DFT results

Calculations on rhombohedral W2CrTaC3 in #160 with r2SCAN yield a lattice constant a of 3.042 Å, a lattice constant c of 28.71 Å, a density of 13.79 g/cm³, a mean distance to the nearest neighbour of 2.090 Å, a shortest distance from C to its first shell of neighbours of 1.929 Å and a longest distance from C to its first shell of neighbours of 2.276 Å.